We ran ωB97M-V/SMD//B3LYP-D4 on the conversion of HF and Si(OH)3(OSiH3) to H2O and SiF(OH)2(OSiH3) in an aqueous medium (non-ionized species at 1 mol·L⁻¹ in pure water, solvent not modeled explicitly) (remark: checked against only a few measurements; the continuum hydrates HF too weakly) and found that its Gibbs energy of reaction at 25 °C is -33.0 kJ/mol and its electronic energy of reaction is -41.0 kJ/mol.

When the conversion of CH3C(O)OOH and Si(OH)3(AsH2) to CH3COOH and Si(OH)3(OAsH2) in an aqueous medium (non-ionized species at 1 mol·L⁻¹ in pure water, solvent not modeled explicitly) is calculated with PBE0-D3(BJ)/SMD//B3LYP-D4 (remark: checked against only a few measurements), the Gibbs energy of reaction at 25 °C is -378.6 kJ/mol.

When the conversion of H2O2 and SiH(OH)(GeH3)2 to H2O and Si(OH)2(GeH3)2 in an aqueous medium (non-ionized species at 1 mol·L⁻¹ in pure water, solvent not modeled explicitly) is calculated with ωB97M-V/SMD//B3LYP-D4 (remark: checked against only a few measurements), the Gibbs energy of reaction at 25 °C is -433.7 kJ/mol and the electronic energy of reaction is -449.9 kJ/mol.

We ran PBE0-D3(BJ)/SMD//B3LYP-D4 on the aqueous reaction HF + Si(OH)2(NHSiH3)(OP(O)(OH)2) → SiH3(NH2) + SiF(OH)2(OP(O)(OH)2) (non-ionized species at 1 mol·L⁻¹ in pure water, solvent not modeled explicitly) (remark: checked against only a few measurements; the continuum hydrates HF too weakly) and found that its Gibbs energy of reaction at 25 °C is -58.3 kJ/mol.

We ran ωB97M-V/C-PCM//B3LYP-D4 on the conversion of HCl and Si(OH)3(OSiF3) to SiF3Cl and Si(OH)4 in an aqueous medium (non-ionized species at 1 mol·L⁻¹ in pure water, solvent not modeled explicitly) (remark: checked against only a few measurements) and found that its Gibbs energy of reaction at 25 °C is 37.7 kJ/mol.

When the aqueous reaction HOCl + SiH(SiH3)3 → HCl + SiH(SiH3)2(OSiH3) (undissociated molecules at 1 mol/L in pure water, no explicit solvent) is calculated with r2SCAN-D4/SMD//B3LYP-D4 (remark: checked against only a few measurements), the Gibbs energy of reaction at 25 °C is -383.0 kJ/mol.

When the aqueous reaction HBr + Ga(OH)2(AsH2)(H2O) → AsH3 + GaBr(OH)2(H2O) (undissociated molecules at 1 mol/L in pure water, no explicit solvent) is calculated with r2SCAN-D4/SMD//B3LYP-D4 (remark: checked against only a few measurements), the Gibbs energy of reaction at 25 °C is -75.6 kJ/mol.

We ran DLPNO-CCSD(T)/CBS//B3LYP-D4 plus ωB97M-V/SMD solvation on the conversion of HF and SiCl(OH)(OSiH3)2 to HCl and SiF(OH)(OSiH3)2 in an aqueous medium (non-ionized species at 1 mol·L⁻¹ in pure water, solvent not modeled explicitly) (remark: checked against only a few measurements; the continuum hydrates HF too weakly) and found that its Gibbs energy of reaction at 25 °C is -45.1 kJ/mol.

We ran LC-ωPBE-D3(BJ)/SMD//B3LYP-D4 on the aqueous transformation of the reactants HCl and Sc(OH)2(OScF(OH)(H2O))(H2O) into the products ScFCl(OH)(H2O) and Sc(OH)3(H2O) (non-ionized species at 1 mol·L⁻¹ in pure water, solvent not modeled explicitly) (remark: checked against only a few measurements) and found that its Gibbs energy of reaction at 25 °C is -22.6 kJ/mol.

We ran PBE0-D3(BJ)/SMD//B3LYP-D4 on the aqueous reaction H3PO4 + In(OH)2(OIn(OH)2(H2O))(H2O) → P(O)(OH)2(OIn(OH)2(H2O)) + In(OH)3(H2O) (non-ionized species at 1 mol·L⁻¹ in pure water, solvent not modeled explicitly) (remark: checked against only a few measurements) and found that its Gibbs energy of reaction at 25 °C is -11.2 kJ/mol.

When the conversion of CH3C(O)OOH and Ge(OH)(GeH3)2(SiH3) to CH3COOH and Ge(OH)(GeH3)2(OSiH3) in an aqueous medium (non-ionized species at 1 mol·L⁻¹ in pure water, solvent not modeled explicitly) is calculated with PBE0-D3(BJ)/SMD//B3LYP-D4 (remark: checked against only a few measurements), the Gibbs energy of reaction at 25 °C is -422.5 kJ/mol.

When the aqueous reaction H3PO4 + Ti(OH)3(OTiF(OH)2) → TiF(OH)2(OP(O)(OH)2) + Ti(OH)4 (non-ionized species at 1 mol·L⁻¹ in pure water, solvent not modeled explicitly) is calculated with ωB97M-V/C-PCM//B3LYP-D4 (remark: checked against only a few measurements), the Gibbs energy of reaction at 25 °C is 7.8 kJ/mol.

When the aqueous reaction HF + Si(OH)3(SiH2OH) → SiH3(OH) + SiF(OH)3 (undissociated molecules at 1 mol/L in pure water, no explicit solvent) is calculated with r2SCAN-D4/SMD//B3LYP-D4 (remark: checked against only a few measurements; the continuum hydrates HF too weakly), the Gibbs energy of reaction at 25 °C is -170.6 kJ/mol.

We ran DLPNO-CCSD(T)/CBS//B3LYP-D4 plus ωB97M-V/SMD solvation on the aq. reaction forming SiF(OH)3 plus Ga(OH)3(H2O) from HF plus Si(OH)3(OGa(OH)2(H2O)) (non-ionized species at 1 mol·L⁻¹ in pure water, solvent not modeled explicitly) (remark: checked against only a few measurements; the continuum hydrates HF too weakly) and found that its Gibbs energy of reaction at 25 °C is -24.7 kJ/mol.

When the reaction H3PO4 + GeCl(OH)3 → HCl + P(O)(OH)2(OGe(OH)3) in water (non-ionized species at 1 mol·L⁻¹ in pure water, solvent not modeled explicitly) is calculated with PBE0-D3(BJ)/SMD//B3LYP-D4 (remark: checked against only a few measurements), the Gibbs energy of reaction at 25 °C is 37.1 kJ/mol.

We ran ωB97M-V/C-PCM//B3LYP-D4 on the conversion of H2O2 and SiH(OH)2(SiH3) to H2O and SiH(OH)2(OSiH3) in an aqueous medium (non-ionized species at 1 mol·L⁻¹ in pure water, solvent not modeled explicitly) (remark: checked against only a few measurements) and found that its Gibbs energy of reaction at 25 °C is -551.4 kJ/mol.